DFT results

Task: estimate the DFT (r2SCAN) result for an O atom (bonded to 2 In and 1 Ga; 3.75 Å from the defect) at an O vacancy holding one H (charge -1; as H on metal; the missing O was bonded to 3 In; nearest metals In at 1.6 Å, In at 1.9 Å, In at 2.1 Å, Zn at 3.0 Å and Zn at 3.3 Å) in InGaZnO4 (amorphous, low density, 4.75 g/cm³) (remark: such values missed their lab check; a learned potential made the glass; it may ionize in a larger cell; metals trap two of the electrons, and in HSE06 such forms are almost never as stable as charge +1).
Answer: quadrupole coupling C_Q of ¹⁷O -3.97 MHz and field-gradient asymmetry η 0.45